First-principles data

r2SCAN predicts that PtCuZn4 [C2/m] has a Pt 5d electron count per atom (filled states) of 9.4, an E_F-referenced center of mass of the occupied Pt 5d partial DOS of -3.67 eV, a Cu 3d electron count per atom (filled states) of 9.8, an E_F-referenced center of mass of the occupied Cu 3d partial DOS of -3.32 eV, a Zn 3d electron count per atom (filled states) of 10 and an E_F-referenced center of mass of the occupied Zn 3d partial DOS of -7.84 eV. r2SCAN+rVV10 gives C6H15N3O7 [C2/c] a N 2p electron count per atom (filled states) of 3.3 and a DOS-weighted average of E − E_VBM over occupied N 2p states of -7.30 eV. r2SCAN gives TaRhBa2O6 [Fm-3m] a Ba 5p electron count per atom (filled states) of 5.9, a DOS-weighted average of E − E_VBM over occupied Ba 5p states of -11.43 eV, a Rh 4d electron count per atom (filled states) of 7.3, a DOS-weighted average of E − E_VBM over occupied Rh 4d states of -2.54 eV, a Ta 5d electron count per atom (filled states) of 2.5 and a DOS-weighted average of E − E_VBM over occupied Ta 5d states of -4.75 eV. r2SCAN gives ordered Mg0.75Zn0.25O [Pmmm] a Zn 3d electron count per atom (filled states) of 9.9, a DOS-weighted average of E − E_VBM over occupied Zn 3d states of -4.63 eV, an O 2p electron count per atom (filled states) of 5.5 and a DOS-weighted average of E − E_VBM over occupied O 2p states of -2.60 eV. r2SCAN+rVV10 gives BiYRb2Se4 [P2/m] a Rb 4p electron count per atom (filled states) of 6.0, a DOS-weighted average of E − E_VBM over occupied Rb 4p states of -10.59 eV, an Y 4d electron count per atom (filled states) of 1.7, a Bi 6s electron count per atom (filled states) of 2.0, a DOS-weighted average of E − E_VBM over occupied Bi 6s states of -9.74 eV and a Bi 6p electron count per atom (filled states) of 2.2. r2SCAN gives AlNi3Ca2Ge4 [P-4m2] a Ge 4p electron count per atom (filled states) of 3.3 and an E_F-referenced center of mass of the occupied Ge 4p partial DOS of -3.29 eV. r2SCAN gives SmCu2In [Fm-3m] an In 5p electron count per atom (filled states) of 2.6 and an E_F-referenced center of mass of the occupied In 5p partial DOS of -2.35 eV. r2SCAN predicts that ZnOs2U2 [Immm] has a Zn 3d electron count per atom (filled states) of 9.9 and an E_F-referenced center of mass of the occupied Zn 3d partial DOS of -7.42 eV. r2SCAN+rVV10 predicts that C11H20N2O4 [P-1] has a C 2p electron count per atom (filled states) of 2.7, a DOS-weighted average of E − E_VBM over occupied C 2p states of -5.84 eV, a H 1s electron count per atom (filled states) of 0.7, a DOS-weighted average of E − E_VBM over occupied H 1s states of -5.57 eV, an O 2p electron count per atom (filled states) of 4.4 and a DOS-weighted average of E − E_VBM over occupied O 2p states of -4.48 eV. r2SCAN predicts that In2Ca5Ge [I4/mcm] has a Ge 4p electron count per atom (filled states) of 4.1 and an E_F-referenced center of mass of the occupied Ge 4p partial DOS of -1.38 eV. r2SCAN+U gives UNaBr5 [C2/c] a U 6d electron count per atom (filled states) of 2.2, a U 5f electron count per atom (filled states) of 2.8, a DOS-weighted average of E − E_VBM over occupied U 5f states of -0.55 eV, a Br 4p electron count per atom (filled states) of 5.3 and a DOS-weighted average of E − E_VBM over occupied Br 4p states of -1.64 eV. r2SCAN predicts that Cr3WB4 [Imm2] has a W 5d electron count per atom (filled states) of 4.9, an E_F-referenced center of mass of the occupied W 5d partial DOS of -4.28 eV, a Cr 3d electron count per atom (filled states) of 5.1, an E_F-referenced center of mass of the occupied Cr 3d partial DOS of -2.81 eV, a B 2p electron count per atom (filled states) of 2.5 and an E_F-referenced center of mass of the occupied B 2p partial DOS of -5.46 eV. r2SCAN predicts that InAu3Ag3 [P63/m] has an Ag 4d electron count per atom (filled states) of 9.8, an E_F-referenced center of mass of the occupied Ag 4d partial DOS of -5.00 eV, an Au 5d electron count per atom (filled states) of 9.8, an E_F-referenced center of mass of the occupied Au 5d partial DOS of -4.38 eV, an In 5s electron count per atom (filled states) of 1.4 and an E_F-referenced center of mass of the occupied In 5s partial DOS of -6.17 eV. r2SCAN gives GdAu2Zn3 [P6/mmm] a Zn 3d electron count per atom (filled states) of 10 and an E_F-referenced center of mass of the occupied Zn 3d partial DOS of -7.64 eV. r2SCAN predicts that IrRhCa2Ge4 [Amm2] has a Rh 4d electron count per atom (filled states) of 8.5, an E_F-referenced center of mass of the occupied Rh 4d partial DOS of -2.88 eV, an Ir 5d electron count per atom (filled states) of 8.2, an E_F-referenced center of mass of the occupied Ir 5d partial DOS of -3.08 eV, a Ge 4s electron count per atom (filled states) of 1.5 and an E_F-referenced center of mass of the occupied Ge 4s partial DOS of -8.73 eV. r2SCAN+rVV10 gives Ba4TeSeS2 [P2/m] a Se 4p electron count per atom (filled states) of 5.5, a DOS-weighted average of E − E_VBM over occupied Se 4p states of -0.89 eV, a S 3p electron count per atom (filled states) of 5.5 and a DOS-weighted average of E − E_VBM over occupied S 3p states of -1.29 eV.